DFT results

Q: What does PBE0-D3(BJ)/SMD//B3LYP-D4 give for the aqueous cleavage of the Si-O bond of SiF3-OAs(OH)2 (a cluster model of arsenic-doped oxide) by F⁻ (3 further explicit waters, etchant at 1 mol/L, associative path) (remark: this method missed its lab check)?
A: The Gibbs free energy of activation ΔG‡ at 25 °C for the greatest climb from the reactants or any previously reached minimum is 36.2 kJ mol⁻¹ and the common logarithm of the transition-state theory (TST) rate per bond per second in 1 molar etchant at 25 °C is 6.5.

Task: estimate the LC-ωPBE-D3(BJ)/SMD//B3LYP-D4 result for the aqueous cleavage of the Ga-O bond of Ga(OH)2(H2O)-OSn(OH)3 (a cluster model of an oxide of In, Ga, Zn or Sn, such as IGZO or ITO) by HF2⁻ (plus 3 explicit H2O, etchant conc. 1 M, route beginning with attachment of the incoming group to the metal) (remark: this method missed its lab check; the metal has fewer neighbors than in many solids, so may react far more easily than its film; the metal may hold too few waters; ωB97M-V's barriers on metals are below measured ones; forms with a further bridge, which can be much lower, were left out).
Answer: Gibbs free energy of activation ΔG‡ at 25 °C for the greatest climb from the reactants or any previously reached minimum 18.8 kJ mol⁻¹ and common logarithm of the transition-state theory (TST) rate per bond per second in 1 molar etchant at 25 °C 9.5

Task: estimate the ωB97M-V/C-PCM//B3LYP-D4 result for the reaction of the SiO2 model cluster Si(OH)F2-OSi(OH)3 with HF2⁻ and NH4⁺ in water that breaks the Si–O bond (explicit solvation by 3 extra waters, 1 molar etchant in preassociated form, associative channel, distinct from the lowest channel identified) (remark: this method missed its lab check).
Answer: Gibbs free energy of activation ΔG‡ at 25 °C for the greatest climb from the reactants or any previously reached minimum 44.8 kJ mol⁻¹

Task: estimate the PBE0-D3(BJ)/SMD//B3LYP-D4 result for the aqueous cleavage of the Si-C bond of Si(CH3)2(OH)-CH3 (a cluster model of a low-k organosilicate) by water (3 further explicit waters, in pure water, an alternative to the lowest path found, direct path with no adduct) (remark: this method missed its lab check).
Answer: Gibbs free energy of activation ΔG‡ at 25 °C for the greatest climb from the reactants or any previously reached minimum 196.0 kJ mol⁻¹

Task: estimate the r2SCAN-D4/SMD//B3LYP-D4 result for water-induced Si–O bond scission of Si(OCH2CH3)3-OCH2CH3 in aqueous medium (neat H₂O, associative path, 3 added explicit H₂O) (remark: this method missed its lab check).
Answer: Gibbs free energy of activation ΔG‡ at 25 °C for the greatest climb from the reactants or any previously reached minimum 87.2 kJ mol⁻¹ and log10 of the Eyring rate constant per bond (s⁻¹) in pure water at 25 °C -2.5

Q: What does LC-ωPBE-D3(BJ)/SMD//B3LYP-D4 give for the aqueous cleavage of the Ti-N bond of Ti(NH2)3-NHTi(NH2)3 (a cluster model of a nitrogen-rich nitride of Ti) by water (3 further explicit waters, in pure water, hydrolysis) (remark: this method missed its lab check; the metal has fewer neighbors than in many solids, so may react far more easily than its film; the metal may hold too few waters; ωB97M-V's barriers on metals are below measured ones; forms with a further bridge, which can be much lower, were left out)?
A: The Gibbs free energy of activation ΔG‡ at 25 °C for the greatest climb from the reactants or any previously reached minimum is 31.9 kJ mol⁻¹ and the log10 of the Eyring rate constant per bond (s⁻¹) in pure water at 25 °C is 7.2.

Task: estimate the LC-ωPBE-D3(BJ)/SMD//B3LYP-D4 result for Si–Si bond cleavage in the silicon cluster model Si(SiH3)(OH)2-SiH3 by HF and acetic acid in aqueous solution (explicit solvation by 3 extra waters, 1 molar etchant in preassociated form, associative channel, distinct from the lowest channel identified) (remark: this method missed its lab check).
Answer: Gibbs free energy of activation ΔG‡ at 25 °C for the greatest climb from the reactants or any previously reached minimum 94.1 kJ mol⁻¹

Q: What does PBE0-D3(BJ)/SMD//B3LYP-D4 give for the aqueous cleavage of the Si-O bond of Si(OH)3-OH by NH2OH (by its O) (3 further explicit waters, etchant at 1 mol/L, associative path) (remark: this method missed its lab check)?
A: The Gibbs free energy of activation ΔG‡ at 25 °C for the greatest climb from the reactants or any previously reached minimum is 73.4 kJ mol⁻¹ and the common logarithm of the transition-state theory (TST) rate per bond per second in 1 molar etchant at 25 °C is -0.1.

Task: estimate the PBE0-D3(BJ)/SMD//B3LYP-D4 result for the attack of aqueous HCl that severs the Zn–O bond of Zn(OH)(H2O)2–OZn(OH)(H2O)2 (a molecular model of indium, gallium, zinc or tin oxides such as IGZO or ITO) (3 additional explicit water molecules, 1 M pre-associated etchant, alternative to the lowest pathway found, incoming group binds to the metal first) (remark: this method missed its lab check; rough, as a constrained structure stands in for a saddle; the metal has fewer neighbors than in many solids, so may react far more easily than its film; the metal may hold too few waters; ωB97M-V's barriers on metals are below measured ones; forms with a further bridge, which can be much lower, were left out).
Answer: Gibbs free energy of activation ΔG‡ at 25 °C for the greatest climb from the reactants or any previously reached minimum 50.3 kJ mol⁻¹

Q: What does PBE0-D3(BJ)/SMD//B3LYP-D4 give for the aqueous cleavage of the Si-H bond of Si(OSiH3)(SiH3)(OH)-H (a cluster model of silicon with oxygen) by water (3 further explicit waters, in pure water, associative path) (remark: this method missed its lab check)?
A: The Gibbs free energy of activation ΔG‡ at 25 °C for the greatest climb from the reactants or any previously reached minimum is 80.9 kJ mol⁻¹ and the log10 of the Eyring rate constant per bond (s⁻¹) in pure water at 25 °C is -1.4.

Q: What does LC-ωPBE-D3(BJ)/SMD//B3LYP-D4 give for the aqueous cleavage of the Si-Ge bond of Si(OSiH3)2(GeH3)-GeH3 (a cluster model of SiGe under its native oxide) by F⁻ (3 additional explicit water molecules, 1 M etchant, associative pathway, not the lowest path found) (remark: this method missed its lab check; ωB97M-V's barriers for Ge and SiGe are far above those from measured etch rates)?
A: The Gibbs free energy of activation ΔG‡ at 25 °C for the greatest climb from the reactants or any previously reached minimum is 68.3 kJ mol⁻¹.

Q: What does PBE0-D3(BJ)/SMD//B3LYP-D4 give for the aqueous cleavage of the Si-O bond of Si(OH)2-O in the ring Si(OH)2O(Si(OH)2O) (a cluster model of strained SiO2) by acid hydrolysis with H3O⁺ (with 3 extra explicit water molecules and 1 M etchant, via an associative route) (remark: this method missed its lab check; the vibrations don't confirm a saddle; probably too high, as the hydronium must stay beside the bond)?
A: The Gibbs free energy of activation ΔG‡ at 25 °C for the greatest climb from the reactants or any previously reached minimum is 45.3 kJ mol⁻¹ and the common logarithm of the transition-state theory (TST) rate per bond per second in 1 molar etchant at 25 °C is 4.9.

Task: estimate the r2SCAN-D4/SMD//B3LYP-D4 result for Si-Ge bond oxidation in SiGe (modeled as a SiH(GeH3)F-GeH3 cluster) by peracetic acid (PAA) in aqueous solution (explicit solvation by 3 extra waters, 1 molar etchant, oxidation in more than one elementary step) (remark: this method missed its lab check; ωB97M-V's barriers for Ge and SiGe are far above those from measured etch rates).
Answer: Gibbs free energy of activation ΔG‡ at 25 °C for the greatest climb from the reactants or any previously reached minimum 30.8 kJ mol⁻¹ and common logarithm of the transition-state theory (TST) rate per bond per second in 1 molar etchant at 25 °C 7.4

Task: estimate the ωB97M-V/SMD//B3LYP-D4 result for the aqueous cleavage of the Ge-Ge bond of GeH3-GeH3 (a cluster model of germanium) by F⁻ (3 further explicit waters, etchant at 1 mol/L, direct path with no adduct) (remark: this method missed its lab check; ωB97M-V's barriers for Ge and SiGe are far above those from measured etch rates).
Answer: Gibbs free energy of activation ΔG‡ at 25 °C for the greatest climb from the reactants or any previously reached minimum 151.6 kJ mol⁻¹, common logarithm of the transition-state theory (TST) rate per bond per second in 1 molar etchant at 25 °C -13.8 and log_10 of the per-bond second-order Eyring rate constant (M⁻¹ s⁻¹) at 25 °C in the dilute limit -13.8

Task: estimate the DLPNO-CCSD(T)/CBS//B3LYP-D4 plus ωB97M-V/SMD solvation result for the aqueous cleavage of the Si-Si bond of Si(SiH3)(OH)2-SiH3 (a cluster model of silicon) by water (3 further explicit waters, in pure water, an alternative to the lowest path found, associative path) (remark: this method missed its lab check).
Answer: Gibbs free energy of activation ΔG‡ at 25 °C for the greatest climb from the reactants or any previously reached minimum 108.1 kJ mol⁻¹

Q: What does DLPNO-CCSD(T)/CBS//B3LYP-D4 plus ωB97M-V/SMD solvation give for the aqueous cleavage of the Si-Cl bond of SiCl3-Cl by acid hydrolysis with H3O⁺ (3 further explicit waters, etchant at 1 mol/L, an alternative to the lowest path found, associative path) (remark: this method missed its lab check; probably too high, as the hydronium must stay beside the bond)?
A: The Gibbs free energy of activation ΔG‡ at 25 °C for the greatest climb from the reactants or any previously reached minimum is 95.5 kJ mol⁻¹.

Task: estimate the ωB97M-V/C-PCM//B3LYP-D4 result for the aqueous-phase hydrolysis of the In-O linkage by water in the In(OH)F(H2O)-OIn(OH)2(H2O) cluster representing In2O3 (+3 explicit H2O, pure H2O, hydrolysis) (remark: this method missed its lab check; the metal has fewer neighbors than in many solids, so may react far more easily than its film; the metal may hold too few waters; ωB97M-V's barriers on metals are below measured ones; forms with a further bridge, which can be much lower, were left out).
Answer: Gibbs free energy of activation ΔG‡ at 25 °C for the greatest climb from the reactants or any previously reached minimum 55.9 kJ mol⁻¹ and log10 of the Eyring rate constant per bond (s⁻¹) in pure water at 25 °C 3.0

Q: What does ωB97M-V/SMD//B3LYP-D4 give for the acetic acid attack in water that cleaves the Al–O bond of an Al(OH)2(H2O)-OAl(OH)2(H2O) cluster used to model Al2O3 (plus 3 explicit H2O, etchant conc. 1 M, route beginning with attachment of the incoming group to the metal) (remark: this method missed its lab check; the metal has fewer neighbors than in many solids, so may react far more easily than its film; the metal may hold too few waters; ωB97M-V's barriers on metals are below measured ones; forms with a further bridge, which can be much lower, were left out)?
A: The Gibbs free energy of activation ΔG‡ at 25 °C for the greatest climb from the reactants or any previously reached minimum is 54.7 kJ mol⁻¹ and the common logarithm of the transition-state theory (TST) rate per bond per second in 1 molar etchant at 25 °C is 3.2.

Task: estimate the r2SCAN-D4/SMD//B3LYP-D4 result for Si–Si bond cleavage in the SiGe cluster model Si(GeH3)2(OH)-SiH3 by F⁻ in aqueous solution (3 additional explicit water molecules, 1 M etchant, associative pathway, not the lowest path found) (remark: this method missed its lab check).
Answer: Gibbs free energy of activation ΔG‡ at 25 °C for the greatest climb from the reactants or any previously reached minimum 75.2 kJ mol⁻¹

Task: estimate the LC-ωPBE-D3(BJ)/SMD//B3LYP-D4 result for the aqueous cleavage of the Hf-O bond of Hf(OH)3-OAl(OH)2(H2O) (a cluster model of doped or mixed HfO2) by F⁻ (3 further explicit waters, etchant at 1 mol/L, a path on which the metal first binds the new group) (remark: this method missed its lab check; the metal has fewer neighbors than in many solids, so may react far more easily than its film; the metal may hold too few waters; ωB97M-V's barriers on metals are below measured ones; forms with a further bridge, which can be much lower, were left out).
Answer: Gibbs free energy of activation ΔG‡ at 25 °C for the greatest climb from the reactants or any previously reached minimum 56.7 kJ mol⁻¹ and common logarithm of the transition-state theory (TST) rate per bond per second in 1 molar etchant at 25 °C 2.9

Q: What does PBE0-D3(BJ)/SMD//B3LYP-D4 give for the Si-O bond-breaking step in wet etching of Ti silicate by aqueous HF (cluster model Si(OH)3-OTi(OH)3) (with 3 extra explicit water molecules and 1 M etchant, via an associative route) (remark: this method missed its lab check; the metal has fewer neighbors than in many solids, so may react far more easily than its film; the metal may hold too few waters; forms with a further bridge, which can be much lower, were left out)?
A: The Gibbs free energy of activation ΔG‡ at 25 °C for the greatest climb from the reactants or any previously reached minimum is 46.3 kJ mol⁻¹ and the common logarithm of the transition-state theory (TST) rate per bond per second in 1 molar etchant at 25 °C is 4.7.

Task: estimate the ωB97M-V/C-PCM//B3LYP-D4 result for the rupture of the Si–N bond of Si(OH)3-NHSiH3 (a molecular model of silicon nitride) by the OH⁻ anion together with the N(CH3)4⁺ cation in water (microsolvated by 3 additional H2O, c(preassociated etchant) = 1 mol/L, associative path) (remark: this method missed its lab check; ωB97M-V's Si-N barriers are far below those from measured etch rates).
Answer: Gibbs free energy of activation ΔG‡ at 25 °C for the greatest climb from the reactants or any previously reached minimum 66.4 kJ mol⁻¹ and log10 of the per-bond transition state theory rate in s⁻¹ at 25 °C with 1 M preformed etchant complex 1.2

Task: estimate the ωB97M-V/C-PCM//B3LYP-D4 result for the aqueous Ga(OH)F(H2O)-OGa(OH)2(H2O) + F⁻ reaction (Ga–O cleavage, Ga2O3 cluster model) (plus 3 explicit H2O, etchant conc. 1 M, route beginning with attachment of the incoming group to the metal) (remark: this method missed its lab check; the metal has fewer neighbors than in many solids, so may react far more easily than its film; the metal may hold too few waters; ωB97M-V's barriers on metals are below measured ones; forms with a further bridge, which can be much lower, were left out).
Answer: Gibbs free energy of activation ΔG‡ at 25 °C for the greatest climb from the reactants or any previously reached minimum 19.2 kJ mol⁻¹ and common logarithm of the transition-state theory (TST) rate per bond per second in 1 molar etchant at 25 °C 9.4

Task: estimate the ωB97M-V/SMD//B3LYP-D4 result for the aqueous cleavage of the Si-C bond of SiF-CH2 at a corner of the cage Si4(CH2)6, whose other corners bear H (a cluster model of SiC) by OH⁻ (with 3 extra explicit water molecules and 1 M etchant, via an associative route) (remark: this method missed its lab check).
Answer: Gibbs free energy of activation ΔG‡ at 25 °C for the greatest climb from the reactants or any previously reached minimum 118.1 kJ mol⁻¹, common logarithm of the transition-state theory (TST) rate per bond per second in 1 molar etchant at 25 °C -7.9 and log_10 of the per-bond second-order Eyring rate constant (M⁻¹ s⁻¹) at 25 °C in the dilute limit -7.9

Task: estimate the LC-ωPBE-D3(BJ)/SMD//B3LYP-D4 result for the cleavage of the Si–Si bond in the Si cluster model Si(SiH3)2(OH)-SiH3 by HF in water (with 4 extra explicit water molecules and 1 M etchant, via an associative route) (remark: this method missed its lab check).
Answer: Gibbs free energy of activation ΔG‡ at 25 °C for the greatest climb from the reactants or any previously reached minimum 109.8 kJ mol⁻¹ and common logarithm of the transition-state theory (TST) rate per bond per second in 1 molar etchant at 25 °C -6.4

Task: estimate the PBE0-D3(BJ)/SMD//B3LYP-D4 result for Si–H bond scission by HF2⁻(aq) in the SiGe model cluster SiH(GeH3)2–H (with 3 extra explicit water molecules and 1 M etchant, via an associative route) (remark: this method missed its lab check).
Answer: Gibbs free energy of activation ΔG‡ at 25 °C for the greatest climb from the reactants or any previously reached minimum 80.0 kJ mol⁻¹ and common logarithm of the transition-state theory (TST) rate per bond per second in 1 molar etchant at 25 °C -1.2

Task: estimate the ωB97M-V/SMD//B3LYP-D4 result for the reaction of H3O⁺(aq) with the Ta2O5 model cluster TaO(OH)2-OTaO(OH)2 that hydrolyzes the Ta–O bond (2 additional explicit water molecules, 1 M etchant, hydrolysis) (remark: this method missed its lab check; the metal has fewer neighbors than in many solids, so may react far more easily than its film; the metal may hold too few waters; ωB97M-V's barriers on metals are below measured ones; forms with a further bridge, which can be much lower, were left out).
Answer: Gibbs free energy of activation ΔG‡ at 25 °C for the greatest climb from the reactants or any previously reached minimum 68.5 kJ mol⁻¹ and common logarithm of the transition-state theory (TST) rate per bond per second in 1 molar etchant at 25 °C 0.8

Q: What does ωB97M-V/C-PCM//B3LYP-D4 give for the aqueous cleavage of the Hf-N bond of Hf(NH2)3-NHHf(NH2)3 (a cluster model of a nitrogen-rich nitride of Hf) by HF with H3O⁺ (3 more waters included explicitly, 1 mol dm⁻³ etchant with its components already associated, metal first takes up the new ligand) (remark: this method missed its lab check; the metal has fewer neighbors than in many solids, so may react far more easily than its film; the metal may hold too few waters; ωB97M-V's barriers on metals are below measured ones; forms with a further bridge, which can be much lower, were left out)?
A: The Gibbs free energy of activation ΔG‡ at 25 °C for the greatest climb from the reactants or any previously reached minimum is 37.8 kJ mol⁻¹ and the log10 of the per-bond transition state theory rate in s⁻¹ at 25 °C with 1 M preformed etchant complex is 6.2.

Q: What does DLPNO-CCSD(T)/CBS//B3LYP-D4 plus ωB97M-V/SMD solvation give for the aqueous cleavage of the Ge-N bond of Ge(OH)3-NH2 (a cluster model of the oxidised surface of a nitride of Ge) by F⁻ (3 further explicit waters, etchant at 1 mol/L, associative path) (remark: this method missed its lab check)?
A: The Gibbs free energy of activation ΔG‡ at 25 °C for the greatest climb from the reactants or any previously reached minimum is 52.3 kJ mol⁻¹ and the common logarithm of the transition-state theory (TST) rate per bond per second in 1 molar etchant at 25 °C is 3.6.

Q: What does ωB97M-V/SMD//B3LYP-D4 give for Si-N bond breaking by HF(aq) in a cluster model of polysilazane or H-rich silicon nitride (SiH(NH2)2-NHSiH3) (with 3 extra explicit water molecules and 1 M etchant, via an associative route) (remark: this method missed its lab check; probably overstates the barrier, as another protonated group would leave first; ωB97M-V's Si-N barriers are far below those from measured etch rates)?
A: The Gibbs free energy of activation ΔG‡ at 25 °C for the greatest climb from the reactants or any previously reached minimum is 65.7 kJ mol⁻¹ and the common logarithm of the transition-state theory (TST) rate per bond per second in 1 molar etchant at 25 °C is 1.3.

Task: estimate the PBE0-D3(BJ)/SMD//B3LYP-D4 result for Si–H oxidation in Si(SiH3)2(OH)–H (Si model cluster) by HO2⁻(aq) (explicit solvation by 3 extra waters, 1 molar etchant, oxidation in more than one elementary step) (remark: this method missed its lab check).
Answer: Gibbs free energy of activation ΔG‡ at 25 °C for the greatest climb from the reactants or any previously reached minimum 53.1 kJ mol⁻¹ and common logarithm of the transition-state theory (TST) rate per bond per second in 1 molar etchant at 25 °C 3.5

Q: What does r2SCAN-D4/SMD//B3LYP-D4 give for Si–N bond cleavage by aqueous HF2⁻ in the silicon nitride cluster model SiF3-NHSiH3 (with 3 extra explicit water molecules and 1 M etchant, via an associative route) (remark: this method missed its lab check; ωB97M-V's Si-N barriers are far below those from measured etch rates)?
A: The Gibbs energy of activation at 25 °C taken as the largest increase from the reactants or any preceding minimum on or off the reaction path is 28.5 kJ mol⁻¹ and the common logarithm of the transition-state theory (TST) rate per bond per second in 1 molar etchant at 25 °C is 7.8.